Formula	Symmetry	Case	Functional	E(ε) − E(0) [meV per atom]	Uniaxial tensile stress (negative in compression) [GPa]
Ba2PbSnO6	P4/mmm	+1.5% uniaxial strain along [100]	MACE-MPA-0 (machine-learned potential)	1.744	2.390